DFT results

Formula, Space group, System, Functional, D(E) averaged from about 0.2 eV below to about 0.2 eV above EF [states/eV per atom]
monoclinic TaSb2, "C2/m, monoclinic", at the lattice parameters of TaAs2, DFT-LDA, 0.134